Relaxed structures from a DFT study of these cases:
- C on O's site with added H near the interface of amorphous SiO2 on amorphous InGaZnO4
- C on O's site near the interface of amorphous SiO2 on amorphous InGaZnO4

They can include metastable forms and reference structures, such as a clean host or a free molecule. Learned potentials proposed many of the starting structures, and made any amorphous part.

A periodic cell (CGa20In20O149Si35Zn20, charge +5, net moment 1 μB), relaxed in r2SCAN:
245
Lattice="11 0 0 0 11 0 0 0 26.3236" pbc="T T T"
O 4.339 2.691 0.039
O 6.758 1.442 0.098
O 7.379 9.273 0.075
Si 9.027 9.691 0.215
O 4.509 10.156 0.163
In 4.609 5.033 0.268
O 1.531 7.389 0.491
Ga 6.266 10.749 0.519
Zn 0.193 5.845 0.595
Zn 8.735 1.864 0.65
O 1.904 10.337 0.788
O 2.048 2.541 0.949
O 9.979 8.665 1.052
O 8.905 0.031 1.157
O 9.288 5.789 1.23
O 6.25 6.346 1.292
Ga 0.892 8.675 1.861
Zn 4.238 9.547 2.059
In 1.727 0.917 2.193
O 8.725 3.1 2.171
Zn 2.222 3.89 2.312
O 0.585 4.79 2.285
O 3.961 4.941 2.308
O 6.11 10.462 2.333
C 6.359 6.905 2.368
In 8.91 7.34 2.407
O 2.819 8.4 2.751
Ga 10.32 3.545 2.926
Zn 8.044 10.667 2.926
O 3.441 -0.001 3.175
O 0.199 1.922 3.191
O 5.783 2.369 3.153
O 10.973 7.468 3.201
O 0.747 10.13 3.155
Zn 3.431 6.665 3.289
O 5.615 7.224 3.302
Zn 7.644 2.562 3.63
Ga 4.576 3.623 3.635
O 8.467 8.977 3.642
O 2.917 2.785 3.776
In 5.278 0.539 4.087
Zn 0.566 5.788 4.134
Ga 2.321 9.829 4.151
O 8.447 0.865 4.388
O 10.143 4.388 4.604
In 10.652 0.586 4.719
O 2.429 6.014 4.79
O 8.278 6.813 4.771
Zn 6.94 8.309 4.855
In 9.971 8.224 4.991
O 5.741 9.772 5.034
O 1.819 0.428 5.327
O 4.833 4.479 5.258
Ga 2.697 2.039 5.52
O 7.326 3.165 5.521
O 2.832 8.864 5.613
In 8.246 5.029 5.715
O 4.513 1.63 5.78
O 10.8 9.831 5.859
O 0.181 6.816 6.039
Ga 3.276 4.955 6.222
O 10.277 1.792 6.415
O 1.929 3.577 6.375
Zn 10.9 3.634 6.396
Ga 1.931 7.428 6.395
Zn 4.726 8.923 6.432
In 8.164 1.37 6.538
Ga 5.703 3.445 6.67
O 6.312 7.869 7.005
O 9.555 4.848 7.325
O 3.158 6.405 7.322
In 1.973 10.388 7.267
O 8.274 10.453 7.334
O 6.781 4.891 7.495
O 6.235 1.743 7.59
Ga 4.558 0.905 7.729
O 2.749 1.391 7.716
Ga 10.317 6.538 7.723
Zn 10.122 9.799 7.718
O 4.149 3.865 7.791
O 9.227 8.005 7.802
O 4.114 10.108 7.792
O 1.474 8.451 7.958
Ga 7.54 8.891 7.95
Ga 2.412 3.07 8.386
O 8.59 2.273 8.501
Zn 5.797 6.614 8.484
Zn 10.449 1.6 8.572
O 0.419 10.921 8.578
Ga 8.003 4.058 8.712
O 0.573 3.202 8.802
O 0.579 5.991 8.887
In 2.38 7.044 9.375
Ga 6.773 1.538 9.476
O 4.405 7.696 9.476
O 4.987 0.787 9.669
O 6.952 9.203 9.653
Ga 10.828 4.557 9.834
O 6.62 3.377 9.876
Zn 4.828 4.107 9.85
O 9.015 5.028 9.915
In 4.819 9.65 9.972
O 3.123 3.034 10.146
Zn 0.941 9.814 10.259
O 6.353 6.179 10.392
O 3.558 5.562 10.529
O 2.876 10.225 10.839
O 7.642 0.781 10.871
O 10.292 10.577 10.885
O 1.411 8.073 11.029
In 8.387 9.778 11.104
In 3.17 1.231 11.152
Ga 7.983 5.92 11.259
Ga 4.83 6.745 11.344
O 9.783 2.668 11.434
O 0.589 5.013 11.426
Zn 2.413 4.293 11.524
O 8.998 7.399 11.659
Ga 10.605 1.075 11.98
O 1.309 1.78 12.038
In 7.751 2.647 11.954
O 4.839 8.57 12.008
O 5.665 2.5 12.271
In 0.198 6.985 12.373
O 7.606 4.681 12.563
Zn 10.569 3.954 12.733
In 2.752 9.001 12.818
O 4.615 5.779 13.04
O 7.66 9.557 13.008
O 3.604 1.165 13.186
O 2.244 6.929 13.332
O 9.923 0.146 13.465
Si 5.147 1.581 13.547
O 2.521 4.224 13.45
Zn 8.577 7.917 13.616
Ga 5.812 9.231 13.576
O 5.955 0.177 13.662
O 10.235 5.626 13.69
O 10.465 8.485 13.669
O 1.388 10.275 13.71
In 5.998 4.308 13.941
Si 3.163 5.689 13.877
Zn 7.906 0.231 14.112
In 1.932 2.151 14.122
O 8.234 2.171 14.08
O 10.861 2.735 14.176
Si 10.87 9.977 14.156
O 6.621 7.679 14.291
O 4.114 9.235 14.506
O 5.228 2.593 14.769
Si 9.485 2.632 15.054
Si 9.781 5.568 15.253
O 3.473 5.723 15.449
O 8.662 6.76 15.432
O 9.131 4.125 15.576
O 6.423 5.32 15.597
Si 6.998 6.785 15.61
O 10.434 10.094 15.723
O 2.04 2.112 16.1
Si 4.057 9.718 16.088
O 0.053 5.825 16.187
O 9.75 1.613 16.271
O 5.443 10.53 16.28
O 2.795 10.633 16.445
O 7.94 10.827 16.378
Si 9.557 0.057 16.679
O 4.392 3.733 16.928
Si 3.615 5.124 16.962
O 6.58 7.553 16.952
O 4.104 8.464 17.091
Si 6.549 0.18 17.241
Si 2.489 1.053 17.21
O 6.33 1.774 17.375
O 2.126 4.97 17.579
Si 0.622 5.541 17.666
Si 5.203 7.519 17.812
Si 5.002 2.591 17.874
O 4.496 6.085 17.924
O 3.822 1.49 18.05
O 9.922 10.761 18.207
O 1.325 0.828 18.31
O 0.613 6.962 18.436
O 10.669 4.508 18.471
O 6.556 10.499 18.712
Si 10.943 0.665 19.103
O 10.136 2.05 19.302
O 5.457 3.339 19.253
O 5.681 8.041 19.265
Si 10.485 3.544 19.747
O 2.637 8.049 19.741
Si 5.899 9.54 19.833
Si 1.175 7.351 19.88
O 4.403 9.992 20.306
O 3.28 4.317 20.383
Si 4.857 4.074 20.534
O 0.213 0.014 20.55
O 0.851 3.446 20.615
O 0.194 8.389 20.634
O 9.327 4.109 20.749
O 1.309 6.034 20.819
O 5.494 5.54 20.924
Si 3.374 8.902 20.904
Si 1.876 4.559 21.107
O 6.782 9.448 21.189
Si 0.633 9.736 21.421
O 2.226 9.667 21.75
O 5.115 3.14 21.824
O 4.162 7.805 21.852
O 6.182 0.772 22.147
Si 5.091 6.527 22.122
Si 8.96 3.911 22.292
O 7.697 2.937 22.493
Si 6.769 10.329 22.55
Si 6.221 2.299 22.602
O 2.063 4.454 22.734
O 6.464 7.096 22.831
O 10.878 9.781 22.848
O 8.538 5.352 22.967
O 8.321 10.543 22.979
O 10.227 3.405 23.168
O 8.941 8.006 23.304
O 4.371 5.679 23.356
Si 7.954 6.754 23.421
Si 9.455 9.548 23.51
Si 2.877 5.24 23.839
O 5.943 9.741 23.837
O 5.753 2.342 24.157
O 2.134 6.579 24.389
Si 10.689 3.494 24.717
O 1.091 2.735 24.959
O 7.516 6.624 25.024
In 5.946 8.12 25.011
O 2.695 9.116 25.006
O 9.656 9.889 25.095
O 2.888 0.958 25.235
O 3.049 4.274 25.201
O 10.634 5.05 25.258
Si 2.593 7.59 25.549
O 9.348 2.96 25.578
Si 2.59 2.553 25.709
Si 5.829 2.58 25.709
In 8.432 4.908 25.933
Si 2.962 10.478 25.862
O 4.193 7.131 25.959
O 6.446 4.076 26.08

A periodic cell (CGa20In20O149Si35Zn20, charge +5, net moment 1 μB), relaxed in r2SCAN:
245
Lattice="11 0 0 0 11 0 0 0 26.3236" pbc="T T T"
O 7.433 9.408 0.019
O 6.732 1.55 0.145
O 4.532 10.127 0.148
Si 9.093 9.767 0.182
O 4.577 3.169 0.404
Zn 0.382 5.671 0.537
Ga 6.265 10.835 0.48
In 4.938 5.205 0.638
O 1.639 7.286 0.604
Zn 8.712 1.942 0.657
O 1.998 2.347 0.7
O 1.916 10.216 0.737
O 10.052 8.728 1.004
O 8.989 0.101 1.131
O 9.518 5.776 1.165
O 6.972 7.036 1.589
Ga 0.983 8.648 1.849
Zn 2.39 3.717 2.018
In 1.732 0.836 2.135
Zn 4.321 9.536 2.084
O 8.796 3.121 2.196
O 0.755 4.66 2.254
C 5.985 6.794 2.271
In 9.089 7.345 2.309
O 6.146 10.489 2.293
O 3.909 4.963 2.473
O 2.893 8.399 2.771
Ga 10.424 3.502 2.918
Zn 8.098 10.652 2.877
O 0.793 10.092 3.138
O 3.462 10.988 3.15
O 0.23 1.846 3.157
O 5.819 2.374 3.211
O 0.075 7.434 3.195
Zn 3.374 6.667 3.4
O 5.556 7.121 3.377
Zn 7.69 2.567 3.632
O 8.519 8.939 3.56
O 2.92 2.712 3.681
Ga 4.564 3.587 3.684
In 5.312 0.522 4.078
Zn 0.636 5.721 4.098
Ga 2.36 9.819 4.16
O 8.448 0.839 4.369
O 10.221 4.367 4.584
In 10.659 0.554 4.71
O 8.295 6.782 4.7
Zn 6.982 8.282 4.755
O 2.416 6.002 4.894
O 5.731 9.69 4.939
In 9.997 8.179 4.954
O 1.818 0.391 5.336
O 4.819 4.425 5.31
Ga 2.691 2.007 5.434
O 7.365 3.172 5.525
O 2.845 8.836 5.622
In 8.294 5.026 5.696
O 4.472 1.542 5.767
O 10.778 9.8 5.832
O 0.171 6.808 6.056
Ga 3.284 4.914 6.297
O 10.287 1.777 6.396
O 1.958 3.509 6.359
Zn 10.93 3.614 6.406
Ga 1.937 7.394 6.412
Zn 4.756 8.901 6.406
In 8.178 1.364 6.525
Ga 5.747 3.469 6.711
O 6.322 7.848 7.005
O 9.573 4.832 7.321
In 2.003 10.365 7.287
O 8.266 10.445 7.317
O 3.164 6.381 7.373
O 6.808 4.899 7.502
O 6.238 1.751 7.563
Ga 4.566 0.892 7.714
Ga 10.32 6.534 7.736
Zn 10.121 9.778 7.692
O 2.758 1.333 7.802
O 4.158 3.835 7.823
O 9.224 7.993 7.829
O 4.16 10.083 7.776
Ga 7.541 8.882 7.943
O 1.486 8.438 7.966
Ga 2.427 3.022 8.409
O 8.599 2.261 8.493
Zn 5.802 6.633 8.503
Zn 10.458 1.58 8.563
O 0.41 10.896 8.561
Ga 8.027 4.054 8.71
O 0.582 3.191 8.791
O 0.585 5.982 8.894
In 2.385 7.035 9.395
Ga 6.79 1.53 9.464
O 4.407 7.7 9.508
O 6.957 9.2 9.648
O 5.013 0.782 9.657
Ga 10.843 4.544 9.839
O 6.638 3.369 9.869
Zn 4.841 4.101 9.882
O 9.029 5.03 9.916
In 4.832 9.656 9.974
O 3.131 3.036 10.172
Zn 0.945 9.813 10.256
O 6.355 6.177 10.399
O 3.571 5.561 10.55
O 2.883 10.226 10.843
O 7.655 0.78 10.868
O 10.3 10.579 10.885
O 1.414 8.077 11.036
In 8.396 9.769 11.096
In 3.182 1.228 11.158
Ga 7.992 5.93 11.255
O 9.783 2.674 11.423
O 0.599 5.014 11.43
Ga 4.836 6.758 11.357
Zn 2.424 4.301 11.542
O 8.992 7.419 11.652
In 7.744 2.657 11.939
Ga 10.605 1.08 11.973
O 1.312 1.778 12.035
O 4.844 8.583 12.03
O 5.66 2.507 12.267
In 0.202 6.994 12.376
O 7.603 4.689 12.558
Zn 10.553 3.963 12.722
In 2.759 9.013 12.839
O 7.657 9.571 13.001
O 4.627 5.801 13.061
O 3.609 1.177 13.196
O 2.248 6.942 13.348
O 9.928 0.159 13.465
O 2.53 4.243 13.466
Si 5.151 1.603 13.555
Zn 8.572 7.931 13.619
Ga 5.815 9.252 13.593
O 5.959 0.197 13.675
O 10.184 5.641 13.651
O 10.459 8.492 13.67
O 1.385 10.275 13.732
Si 3.173 5.705 13.895
In 6.018 4.335 13.961
Zn 7.912 0.249 14.084
In 1.929 2.171 14.107
O 8.234 2.187 14.068
O 10.86 2.756 14.17
Si 10.862 9.983 14.164
O 6.639 7.723 14.34
O 4.121 9.251 14.534
O 5.237 2.622 14.773
Si 9.484 2.645 15.045
Si 9.778 5.577 15.228
O 3.491 5.743 15.467
O 8.677 6.775 15.458
O 9.128 4.139 15.568
O 6.428 5.354 15.619
Si 7.015 6.814 15.65
O 10.394 10.094 15.724
O 2.084 2.152 16.077
O 0.1 5.821 16.095
Si 4.063 9.754 16.111
O 9.748 1.62 16.255
O 5.423 10.609 16.292
O 7.916 10.855 16.427
O 2.778 10.646 16.456
Si 9.537 0.07 16.686
O 4.405 3.771 16.985
Si 3.627 5.164 16.989
O 6.612 7.571 17.006
O 4.149 8.522 17.139
Si 2.489 1.084 17.192
Si 6.528 0.225 17.277
O 6.327 1.821 17.439
O 2.128 5.022 17.59
Si 0.624 5.601 17.602
Si 4.983 2.612 17.929
Si 5.231 7.557 17.863
O 4.503 6.132 17.951
O 3.81 1.5 18.058
O 9.924 10.792 18.213
O 1.3 0.905 18.266
O 0.599 7.06 18.303
O 10.628 4.601 18.4
O 6.489 10.536 18.747
Si 10.928 0.749 19.071
O 10.091 2.122 19.222
O 5.702 8.07 19.328
O 5.369 3.314 19.354
Si 10.409 3.625 19.663
O 2.608 8.065 19.723
Si 1.105 7.446 19.77
Si 5.864 9.583 19.892
O 3.191 4.461 20.375
O 4.359 9.969 20.386
O 0.246 0.148 20.532
O 0.134 8.527 20.478
O 0.76 3.534 20.553
Si 4.736 4.082 20.598
O 9.205 4.175 20.622
O 1.13 6.122 20.701
Si 3.321 8.863 20.938
Si 1.75 4.684 21.04
O 5.468 5.502 21.002
O 6.746 9.602 21.255
Si 0.591 9.814 21.35
O 2.159 9.641 21.758
O 4.84 3.14 21.918
O 4.051 7.726 21.896
Si 8.801 4.008 22.157
Si 5.001 6.465 22.199
O 6.053 0.898 22.363
O 7.455 3.161 22.366
Si 6.698 10.454 22.634
Si 6.047 2.454 22.718
O 1.872 4.623 22.661
O 10.791 9.862 22.748
O 8.544 5.478 22.862
O 6.353 7.093 22.92
O 10.023 3.376 23.018
O 8.249 10.696 23.069
O 8.826 8.143 23.171
O 4.312 5.533 23.388
Si 7.918 6.844 23.364
Si 9.398 9.652 23.465
Si 2.874 4.91 23.849
O 5.88 9.79 23.884
O 5.745 2.652 24.307
Si 10.464 3.319 24.563
O 0.661 2.254 24.78
O 2.921 3.553 24.763
O 2.306 6.107 24.829
O 7.642 6.739 25.003
O 2.786 8.874 25.034
O 9.71 9.903 25.047
O 2.853 0.759 25.108
In 6.039 8.189 25.061
O 10.737 4.817 25.203
Si 2.166 2.241 25.381
O 9.11 2.937 25.428
Si 2.74 7.385 25.695
In 8.602 5.025 25.848
Si 2.985 10.305 25.819
Si 5.913 2.843 25.875
O 4.383 7.104 26.105
O 6.702 4.284 26.219

A periodic cell (CGa20In20O149Si35Zn20, charge +6), relaxed in r2SCAN:
245
Lattice="11 0 0 0 11 0 0 0 26.3236" pbc="T T T"
O 4.348 2.665 -0.002
O 6.771 1.419 0.086
O 7.418 9.246 0.07
O 4.524 10.142 0.148
In 4.514 4.933 0.207
Si 9.059 9.688 0.199
O 1.567 7.334 0.504
Ga 6.29 10.718 0.491
Zn 8.75 1.843 0.641
Zn 0.214 5.791 0.573
O 1.915 10.304 0.758
O 2.058 2.51 0.913
O 10.048 8.673 1.019
O 8.927 0.015 1.155
O 9.292 5.779 1.209
O 6.513 6.629 1.795
Ga 0.946 8.698 1.815
Zn 4.236 9.576 2.042
In 1.723 0.893 2.17
O 8.722 3.086 2.151
Zn 2.202 3.833 2.308
O 0.586 4.77 2.283
O 3.965 4.965 2.276
O 6.112 10.433 2.311
In 9.054 7.344 2.376
O 2.832 8.398 2.702
C 5.947 6.808 2.793
Ga 10.311 3.52 2.92
Zn 8.046 10.646 2.913
O 5.778 2.358 3.129
O 0.76 10.123 3.13
O 0.202 1.904 3.168
Zn 3.093 6.603 3.204
O 0.049 7.451 3.209
O 3.439 10.993 3.169
Zn 7.641 2.548 3.62
Ga 4.568 3.599 3.637
O 8.473 8.931 3.59
O 2.912 2.771 3.768
O 5.388 7.021 3.789
In 5.291 0.525 4.08
Zn 0.503 5.72 4.199
Ga 2.312 9.843 4.165
O 8.437 0.844 4.369
O 10.117 4.34 4.605
In 10.645 0.59 4.715
O 8.267 6.79 4.722
O 2.368 5.945 4.803
In 10.004 8.204 4.972
Zn 7.086 8.4 5.044
O 5.745 9.738 4.998
O 4.828 4.459 5.249
O 1.817 0.414 5.324
Ga 2.698 2.023 5.534
O 7.323 3.15 5.508
O 2.832 8.827 5.58
In 8.245 5.016 5.713
O 4.515 1.608 5.761
O 10.811 9.817 5.825
O 0.162 6.798 6.05
Ga 3.281 4.931 6.238
O 10.265 1.764 6.414
O 1.921 3.559 6.378
Ga 1.923 7.408 6.395
Zn 4.72 8.906 6.416
In 8.161 1.36 6.544
Zn 10.893 3.596 6.471
Ga 5.709 3.438 6.67
O 6.344 7.889 7.007
O 8.274 10.396 7.231
O 9.547 4.839 7.322
O 3.184 6.41 7.298
In 1.983 10.374 7.277
O 6.781 4.893 7.479
O 6.235 1.738 7.586
Ga 4.562 0.894 7.723
O 2.753 1.384 7.693
Zn 10.131 9.779 7.686
O 4.146 3.854 7.776
Ga 10.314 6.521 7.754
O 9.233 7.991 7.829
O 4.116 10.098 7.771
O 1.469 8.434 7.938
Ga 7.558 8.892 8.005
Ga 2.402 3.053 8.389
O 8.585 2.266 8.503
Zn 5.79 6.61 8.477
Zn 10.422 1.559 8.645
O 0.415 10.898 8.561
Ga 8.005 4.061 8.711
O 0.552 3.176 8.79
O 0.606 5.946 8.87
In 2.38 7.045 9.377
Ga 6.753 1.552 9.494
O 4.407 7.708 9.46
O 4.98 0.787 9.658
O 6.963 9.254 9.679
O 6.613 3.394 9.859
Zn 4.821 4.112 9.858
Ga 10.827 4.53 9.853
O 9.021 5.051 9.899
In 4.818 9.655 9.989
O 3.119 3.04 10.137
Zn 0.937 9.84 10.284
O 6.362 6.206 10.38
O 3.568 5.571 10.526
O 2.877 10.244 10.847
O 7.649 0.809 10.876
O 10.296 10.658 10.857
O 1.403 8.087 11.007
In 8.409 9.819 11.139
In 3.186 1.249 11.174
Ga 7.991 5.946 11.251
Ga 4.84 6.756 11.345
O 9.789 2.713 11.419
O 0.599 5.03 11.424
Zn 2.417 4.301 11.529
O 9.001 7.427 11.649
Ga 10.62 1.127 11.998
O 1.325 1.827 12.04
In 7.75 2.665 11.965
O 4.845 8.583 12.008
O 5.65 2.48 12.226
In 0.204 7.006 12.367
O 7.594 4.701 12.549
Zn 10.575 3.985 12.741
In 2.762 9.023 12.836
O 4.625 5.799 13.036
O 7.668 9.576 13.029
O 3.605 1.179 13.209
O 2.252 6.951 13.324
O 9.921 0.165 13.449
Si 5.156 1.6 13.535
O 2.526 4.249 13.454
Zn 8.585 7.929 13.619
Ga 5.82 9.245 13.588
O 5.957 0.193 13.669
O 10.212 5.658 13.67
O 10.471 8.509 13.653
O 1.388 10.302 13.695
Si 3.172 5.712 13.876
In 6.015 4.355 13.959
Zn 7.901 0.25 14.14
In 1.943 2.184 14.135
O 8.239 2.19 14.075
Si 10.872 10.001 14.146
O 10.861 2.744 14.164
O 6.631 7.69 14.295
O 4.121 9.247 14.516
O 5.259 2.628 14.742
Si 9.489 2.653 15.053
Si 9.79 5.593 15.244
O 3.499 5.747 15.444
O 8.68 6.79 15.447
O 9.142 4.15 15.566
O 6.446 5.348 15.622
Si 7.016 6.815 15.627
O 10.435 10.115 15.711
O 2.042 2.14 16.111
O 0.091 5.838 16.139
Si 4.061 9.736 16.099
O 9.751 1.631 16.266
O 5.45 10.543 16.287
O 2.8 10.657 16.447
O 7.944 10.841 16.382
Si 9.563 0.074 16.677
O 4.413 3.749 16.919
Si 3.64 5.144 16.957
O 6.591 7.595 16.96
O 4.106 8.485 17.106
Si 6.554 0.193 17.25
Si 2.493 1.075 17.216
O 6.339 1.788 17.374
O 2.15 4.991 17.567
Si 0.643 5.557 17.627
Si 5.213 7.542 17.82
Si 5.013 2.607 17.872
O 4.521 6.101 17.923
O 3.829 1.512 18.053
O 9.93 10.775 18.202
O 1.328 0.854 18.315
O 10.681 4.514 18.407
O 0.616 6.977 18.397
O 6.554 10.519 18.726
Si 10.941 0.688 19.101
O 10.121 2.068 19.292
O 5.47 3.352 19.253
O 5.686 8.057 19.279
Si 10.502 3.566 19.694
O 2.638 8.047 19.732
Si 1.166 7.364 19.845
Si 5.889 9.56 19.843
O 4.389 10.001 20.312
O 3.304 4.383 20.373
O 0.885 3.448 20.535
Si 4.872 4.092 20.529
O 0.21 0.038 20.55
O 0.183 8.408 20.587
O 9.383 4.184 20.712
O 1.281 6.045 20.787
O 5.535 5.546 20.934
Si 3.364 8.9 20.898
Si 1.873 4.578 21.055
O 6.755 9.478 21.216
Si 0.621 9.742 21.395
O 2.21 9.657 21.746
O 5.097 3.15 21.825
O 4.156 7.801 21.853
Si 5.085 6.525 22.117
O 6.14 0.792 22.234
Si 8.973 3.924 22.232
O 7.718 2.932 22.34
Si 6.242 2.343 22.586
Si 6.746 10.347 22.58
O 2.025 4.449 22.687
O 10.857 9.763 22.82
O 6.444 7.096 22.873
O 8.52 5.333 22.97
O 8.301 10.543 23.003
O 10.217 3.391 23.129
O 4.356 5.654 23.338
O 8.918 7.999 23.337
Si 7.947 6.735 23.435
Si 9.447 9.546 23.503
Si 2.86 5.201 23.792
O 5.926 9.758 23.878
O 5.899 2.522 24.167
O 2.15 6.527 24.412
Si 10.668 3.447 24.677
O 1.05 2.652 24.93
O 7.508 6.585 25.045
In 5.953 8.098 24.981
O 2.746 9.048 25.011
O 3.007 4.194 25.134
O 9.684 9.899 25.083
O 2.893 0.912 25.198
O 10.642 4.994 25.25
O 9.313 2.925 25.532
Si 2.628 7.53 25.564
Si 2.555 2.497 25.655
Si 5.869 2.596 25.735
Si 2.984 10.437 25.834
In 8.447 4.871 25.914
O 4.234 7.056 26.002
O 6.44 4.093 26.235

A periodic cell (CGa20In20O149Si35Zn20, charge +4), relaxed in r2SCAN:
245
Lattice="11 0 0 0 11 0 0 0 26.3236" pbc="T T T"
O 6.761 1.469 0.103
O 4.346 2.707 0.052
O 7.369 9.324 0.062
Si 9.021 9.711 0.217
O 4.513 10.165 0.17
In 4.654 5.098 0.317
O 1.512 7.423 0.473
Ga 6.256 10.787 0.544
Zn 0.198 5.862 0.587
Zn 8.739 1.893 0.651
O 1.908 10.371 0.796
O 2.051 2.547 0.957
O 8.915 0.058 1.15
O 9.936 8.668 1.061
O 9.337 5.776 1.214
O 6.2 6.349 1.229
Ga 0.843 8.648 1.88
Zn 4.246 9.512 2.062
In 1.733 0.928 2.211
O 8.725 3.108 2.183
Zn 2.239 3.905 2.306
O 0.601 4.79 2.288
O 3.962 4.919 2.334
C 6.509 6.958 2.284
O 6.12 10.481 2.349
In 8.756 7.339 2.356
O 2.807 8.39 2.765
Ga 10.324 3.563 2.922
Zn 8.068 10.692 2.925
O 0.193 1.928 3.202
O 5.789 2.366 3.174
O 5.651 7.269 3.204
O 10.93 7.457 3.172
O 0.737 10.123 3.162
O 3.447 10.986 3.174
Zn 3.593 6.694 3.322
Zn 7.647 2.581 3.643
Ga 4.576 3.621 3.633
O 8.492 9.031 3.674
O 2.918 2.768 3.774
In 5.271 0.537 4.092
Zn 0.592 5.82 4.09
Ga 2.327 9.801 4.131
O 8.452 0.891 4.401
O 10.144 4.415 4.6
In 10.652 0.575 4.721
Zn 6.886 8.31 4.689
O 2.455 6.051 4.779
O 8.265 6.863 4.841
In 9.968 8.236 4.942
O 5.735 9.781 5.051
O 1.815 0.429 5.321
O 4.822 4.47 5.268
Ga 2.69 2.038 5.509
O 7.326 3.183 5.536
O 2.828 8.878 5.629
In 8.234 5.057 5.712
O 4.502 1.626 5.793
O 10.802 9.823 5.876
O 0.175 6.837 6.036
Ga 3.259 4.965 6.202
O 10.282 1.801 6.416
O 1.925 3.578 6.371
Zn 10.888 3.651 6.354
Ga 1.925 7.433 6.392
Zn 4.735 8.916 6.439
In 8.162 1.37 6.532
Ga 5.697 3.449 6.675
O 6.276 7.854 7.053
In 1.958 10.387 7.249
O 9.546 4.856 7.328
O 3.131 6.391 7.332
O 8.262 10.465 7.367
O 6.767 4.888 7.515
O 6.23 1.74 7.591
Ga 4.547 0.903 7.722
O 2.737 1.383 7.731
Ga 10.305 6.555 7.709
Zn 10.108 9.793 7.722
O 4.144 3.86 7.804
O 4.108 10.106 7.798
O 9.22 8.011 7.898
Ga 7.526 8.883 7.936
O 1.479 8.456 7.974
Ga 2.41 3.072 8.378
Zn 10.459 1.61 8.535
O 8.588 2.27 8.5
Zn 5.798 6.606 8.502
O 0.411 10.922 8.58
Ga 8.002 4.053 8.705
O 0.577 3.206 8.811
O 0.559 6.007 8.888
In 2.372 7.032 9.371
Ga 6.775 1.528 9.464
O 4.391 7.682 9.502
O 6.933 9.198 9.65
O 4.981 0.788 9.673
Zn 4.822 4.093 9.837
Ga 10.824 4.567 9.82
O 6.622 3.365 9.886
O 9.007 5.003 9.931
In 4.809 9.646 9.953
O 3.115 3.025 10.15
Zn 0.936 9.789 10.225
O 6.347 6.17 10.408
O 3.55 5.548 10.532
O 2.867 10.211 10.833
O 7.636 0.773 10.869
O 10.291 10.533 10.9
O 1.407 8.062 11.037
In 3.157 1.216 11.132
In 8.373 9.765 11.08
Ga 7.978 5.906 11.264
Ga 4.816 6.741 11.34
O 9.778 2.642 11.446
O 0.58 5.003 11.424
Zn 2.405 4.283 11.52
O 8.998 7.378 11.67
In 7.748 2.645 11.939
Ga 10.597 1.045 11.97
O 1.299 1.752 12.038
O 4.829 8.564 12.011
O 5.669 2.51 12.293
In 0.187 6.973 12.373
O 7.611 4.671 12.575
Zn 10.566 3.936 12.726
In 2.741 8.99 12.802
O 4.606 5.771 13.044
O 7.652 9.549 12.992
O 3.602 1.155 13.169
O 2.234 6.918 13.337
O 2.514 4.211 13.449
O 9.924 0.135 13.475
Si 5.139 1.572 13.55
Zn 8.57 7.913 13.61
Ga 5.803 9.225 13.565
O 5.951 0.17 13.661
O 10.247 5.607 13.7
O 10.46 8.47 13.684
O 1.387 10.258 13.723
In 5.985 4.286 13.929
Si 3.153 5.676 13.875
Zn 7.907 0.224 14.083
In 1.925 2.131 14.11
O 8.229 2.161 14.079
O 10.86 2.731 14.184
Si 10.868 9.963 14.164
O 6.617 7.68 14.292
O 4.106 9.23 14.5
O 5.204 2.577 14.778
Si 9.48 2.622 15.052
Si 9.776 5.553 15.256
O 8.653 6.743 15.425
O 3.456 5.711 15.451
O 9.123 4.113 15.581
O 6.408 5.309 15.582
Si 6.99 6.77 15.601
O 10.435 10.084 15.733
O 2.043 2.098 16.089
Si 4.053 9.709 16.08
O 0.033 5.815 16.209
O 9.746 1.606 16.272
O 5.437 10.524 16.274
O 2.79 10.618 16.449
O 7.937 10.817 16.377
Si 9.553 0.051 16.68
O 4.383 3.727 16.933
Si 3.603 5.116 16.964
O 6.578 7.531 16.95
O 4.104 8.454 17.081
Si 6.546 0.174 17.232
Si 2.486 1.043 17.203
O 6.326 1.768 17.368
O 2.116 4.958 17.584
Si 0.613 5.533 17.683
Si 5.199 7.509 17.809
Si 4.998 2.583 17.872
O 4.483 6.08 17.924
O 3.819 1.479 18.045
O 9.914 10.763 18.21
O 1.32 0.827 18.302
O 0.614 6.957 18.448
O 10.667 4.506 18.503
O 6.555 10.495 18.701
Si 10.943 0.662 19.105
O 10.144 2.048 19.319
O 5.455 3.325 19.251
O 5.68 8.038 19.256
O 2.639 8.055 19.735
Si 10.481 3.54 19.779
Si 5.902 9.537 19.827
Si 1.186 7.345 19.889
O 4.408 9.992 20.299
O 3.269 4.266 20.381
O 0.223 0.001 20.544
Si 4.852 4.056 20.536
O 0.203 8.377 20.648
O 0.838 3.449 20.658
O 9.311 4.094 20.771
O 1.337 6.028 20.821
O 5.466 5.531 20.907
Si 3.383 8.9 20.903
Si 1.886 4.551 21.133
O 6.796 9.45 21.171
Si 0.641 9.73 21.428
O 2.235 9.666 21.748
O 5.13 3.128 21.823
O 4.173 7.802 21.837
O 6.192 0.758 22.149
Si 5.107 6.527 22.115
Si 8.962 3.902 22.324
O 7.699 2.926 22.529
Si 6.772 10.309 22.548
Si 6.223 2.283 22.618
O 2.098 4.468 22.753
O 6.501 7.086 22.763
O 10.885 9.79 22.85
O 8.549 5.343 22.997
O 8.324 10.528 22.977
O 10.24 3.392 23.176
O 8.968 7.997 23.288
O 4.395 5.697 23.362
Si 7.957 6.761 23.412
Si 9.463 9.54 23.514
O 5.941 9.697 23.81
Si 2.902 5.268 23.863
O 5.727 2.312 24.161
O 2.144 6.616 24.368
Si 10.717 3.518 24.724
O 1.126 2.767 24.957
O 7.509 6.655 25.008
O 2.673 9.161 25
In 5.948 8.141 25.077
O 9.661 9.885 25.096
O 2.908 0.984 25.238
O 3.078 4.321 25.233
O 10.67 5.077 25.227
Si 2.58 7.632 25.537
O 9.381 2.988 25.593
Si 2.617 2.578 25.727
Si 5.825 2.601 25.707
In 8.436 4.936 25.941
O 4.172 7.185 25.945
Si 2.961 10.508 25.874
O 6.456 4.089 26.036
